When Mg₃In₂Ga₃ intermetallic (C2/m) is calculated with WC, the density of electronic states g(E) within roughly 0.4 eV on either side of the Fermi level is 0.388 states/eV per atom.

When a niobium-on-tantalum substitution (NbTa) (15-fold site) in Ta₄Cr₃ intermetallic (Cmmm) (substitution level 1/16) is calculated with HISS, the density of electronic states g(E) within roughly 0.4 eV on either side of the Fermi level is 0.524 states/eV per atom.

When a neutral silicon monovacancy (VSi) in CaNbSi₂O₇ (C2) (33-atom host supercell) is calculated with HSE, the density of electronic states g(E) within roughly 0.4 eV on either side of the Fermi level is 0.145 states/eV per atom.

We ran r²SCAN on a neutral nickel-on-aluminum antisite (NiAl) (10-fold site) in MgNi₄Al₈ intermetallic (C2/m) (26-atom host supercell) and found that its density of electronic states g(E) within roughly 0.4 eV on either side of the Fermi level is 0.356 states/eV per atom.

When a neutral scandium monovacancy (VSc) in ScHf₂Ga₉ intermetallic (P4/mmm) (48-atom host supercell) is calculated with GGA-PBEsol, the density of electronic states g(E) within roughly 0.4 eV on either side of the Fermi level is 0.345 states/eV per atom.

When HfGaAl intermetallic (P4/nmm) is calculated with optB88-vdW, the density of electronic states g(E) within roughly 0.4 eV on either side of the Fermi level is 0.403 states/eV per atom.

When Pt substituting for Ir in A15 V3Ir (Pm-3n) (12.5% Pt) is calculated with r²SCAN, the density of electronic states g(E) within roughly 0.4 eV on either side of the Fermi level is 0.768 states/eV per atom.

We ran r²SCAN+SOC on a neutral titanium-on-ruthenium antisite (TiRu) (site 2 of 2) in Ti₈Ru₃Pd intermetallic (P4/mmm) (48-atom host supercell) and found that its density of electronic states g(E) within roughly 0.4 eV on either side of the Fermi level is 0.894 states/eV per atom.

When Ti₅Ta intermetallic (P2/m) is calculated with vdW-DF2, the density of electronic states g(E) within roughly 0.4 eV on either side of the Fermi level is 1.726 states/eV per atom.

When a cadmium-on-copper substitution (CdCu) in Hf₃Cu₂Zn₃ intermetallic (P-62m) (substitution level 1/6) is calculated with GGA-PBEsol, the density of electronic states g(E) within roughly 0.4 eV on either side of the Fermi level is 0.717 states/eV per atom.

When Sn₃Ge₇C₂ (Cm) is calculated with DFT-LDA, the density of electronic states g(E) within roughly 0.4 eV on either side of the Fermi level is 0.189 states/eV per atom.

When a neutral interstitial boron atom (Bᵢ) in RuIr₃ intermetallic (Pm-3m) (32-atom host supercell) is calculated with HISS, the density of electronic states g(E) within roughly 0.4 eV on either side of the Fermi level is 0.612 states/eV per atom.

We ran MS-B86bl on Ca₃Mg₂Al₇ intermetallic (C2/m) and found that its density of electronic states g(E) within roughly 0.4 eV on either side of the Fermi level is 0.398 states/eV per atom.

When a silver-on-gold substitution (AgAu) in Sc₄AuCu₂Ga intermetallic (R-3m) (substitution level 1/4) is calculated with r²SCAN+SOC, the density of electronic states g(E) within roughly 0.4 eV on either side of the Fermi level is 0.663 states/eV per atom.

We ran rVV10 on a neutral selenium monovacancy (VSe) (site 5 of 9) in Hf₄TaSSe₉ (P1) (30-atom host supercell) and found that its density of electronic states g(E) within roughly 0.4 eV on either side of the Fermi level is 0.291 states/eV per atom.

When 1T-niobium diselenide is calculated with r²SCAN+rVV10, the density of electronic states g(E) within roughly 0.4 eV on either side of the Fermi level is 0.541 states/eV per atom.